Simulation summary

At the HSE06 level, Pb$_{5}$Ge$_{3}$O$_{8}$ (Cm, monoclinic) shows a formation enthalpy of -1.1 eV per atom. According to PBEsol, the barium gadolinium nickel oxide BaGd$_{2}$NiO$_{5}$ (Immm, orthorhombic) has a formation enthalpy of -2.8 eV per atom. According to PET-OMat-S (machine-learned potential), Be2Zn3Se2Te3 (R3m) has a formation enthalpy of -0.5 eV per atom. At the SG4 level, Ca2ZrPt7P3 (I-4m2) shows a formation enthalpy of -1.0 eV per atom.